r²SCAN run on Be8CoAl8Si7N24 (space group P1) finished: formation energy per atom = -1.31 eV/atom